A neutral Se vacancy (site 4 of 7) in W3MoSSe7 in Pm (24-atom cell, from the pure elements) was studied in r2SCAN+rVV10, where its ΔE_f equals 3.38 eV.

The (110) surface of LaTl5Te4 in C2/m (8.9 Å film) was studied in HSE12 (remark: doubtful: it includes the strain energy of another functional's geometry), where its surface energy per unit area equals 0.26 J m-2.

Ti6AlSnC2 in Fm-3m was studied in MACE-MPA-0 (machine-learned potential), where its average volume per atom equals 14.7 Å³/atom.

Within HSE06 hybrid DFT, Cd3ZnSe2Te2 in Amm2 is found to have a lattice constant a of 4.400 Å, a unit cell dimension b of 8.877 Å and a lattice constant c of 12.49 Å.

Within DFT (PBEsol), V substituting for Ti (6-fold site) in Ti2Ni in Fd-3m (1 in 16) is found to have an energy of substitution of 0.25 eV.

a scheelite-type HoVO₄(001) slab (11.1 Å thin film) was studied in HSE06 hybrid DFT, where its E_vac − E_CBM equals 4.05 eV.

A Sb-on-Bi substitution (Sb_Bi) (site 1 of 2) in SiBi₄Te₇ in P3̄m1 (substitution level 1/16) was studied in HSE06 hybrid DFT, where its computed maximum bandgap in the neighbourhood of the Fermi energy equals 0.906 eV and its computed E_gap (HOMO-LUMO) equals 0.906 eV.

a Zr₂Ta₃Si₄(010) slab in P2₁/c (10.2 Å thin film) was studied in r2SCAN+SOC, where its DOS within ~0.2 eV of E_F equals 0.458 states/eV per atom.

Sr₂CuSb in I4/mmm was studied in r2SCAN meta-GGA, where its C44 equals 18.92 GPa, its Poisson's ratio ν_H in the Hill approximation equals 0.243, its longitudinal wave velocity of the polycrystalline aggregate equals 3.693 km/s, its polycrystalline shear wave velocity equals 2.151 km/s and its θ_D^el equals 228.2 K.

An In-on-Sn substitution (In_Sn) (9-fold site) in LaRh₆Sn₄ in P6̄m2 (substitution level 1/12) was studied in PET-MAD-S 1.6 (machine-learned potential), where its energy of substitution equals 0.85 eV.

Within WC, a CoPd₃(100) slab in I4/mmm (7.6 Å thin film) is found to have a magnetic moment per atom of 0.78 Bohr magnetons per atom.

A neutral Si-site vacancy (V_Si) (next to 4 Mo, 6 Si and 2 W) in W₂TiMoSi₄ in Pmm2 (32-atom host supercell, chemical potentials taken from the elemental phases) was studied in PET-OMAD-S (machine-learned potential), where its ΔE_f equals 3.09 eV.